orthorhombic TaTiO4 [Cmmm]; r2SCAN; largest atomic moment 0.49 μB; magnetisation 0.15 T; size of the spin polarisation at Fermi level 73 %; lead of parallel spins over the best other order 24 meV per magnetic atom
orthorhombic RuTiYO6 [Pna2_1]; r2SCAN; largest atomic moment 1.47 μB; magnetisation 0.00 T; lead of parallel spins over the best other order -60 meV per magnetic atom
B2 VRu [Pm-3m]; r2SCAN; largest atomic moment 0.93 μB; magnetisation 0.35 T; size of the spin polarisation at Fermi level 70 %
tetragonal Rh2CaSb2 [P4/nmm]; r2SCAN (remark: the magnetic order is undecided); largest atomic moment 0.26 μB; magnetisation 0.00 T; size of the spin polarisation at Fermi level 0.00 %; lead of parallel spins over the best other order -0.7 meV per magnetic atom
tetragonal MnLa2BaN5 [I4/mcm]; r2SCAN; largest atomic moment 0.06 μB; magnetisation 0.00 T
cubic Co7Fe5Si4 [P-43m]; r2SCAN; largest atomic moment 3.00 μB; magnetisation 1.54 T; size of the spin polarisation at Fermi level 100 %; lead of parallel spins over the best other order 249 meV per magnetic atom
cubic V3O4 [I-43m]; r2SCAN; largest atomic moment 1.61 μB; magnetisation 0.00 T; lead of parallel spins over the best other order -174 meV per magnetic atom
BiMnTiO5 [Pbam]; r²SCAN+U; largest atomic moment 3.31 μB; magnetisation 0.00 T; lead of parallel spins over the best other order -36.6 meV per magnetic atom
α-VSr2O4; SCAN (remark: the magnetic order is undecided); largest atomic moment 0.78 μB; magnetisation 0.13 T; size of the spin polarisation at Fermi level 98 %; lead of parallel spins over the best other order -1 meV per magnetic atom
Cs5NiO4 [Pbca]; r²SCAN+U (remark: the magnetic order is undecided); largest atomic moment 1.85 μB; magnetisation 0.00 T; lead of parallel spins over the best other order -1 meV per magnetic atom
Cu2AsO4 [P-1]; r²SCAN+U; largest atomic moment 0.73 μB; magnetisation 0.00 T; lead of parallel spins over the best other order -12 meV per magnetic atom
double perovskite MoVSr2O6; r2SCAN; largest atomic moment 1.30 μB; magnetisation 0.00 T; size of the spin polarisation at Fermi level 0.00 %; lead of parallel spins over the best other order -172 meV per magnetic atom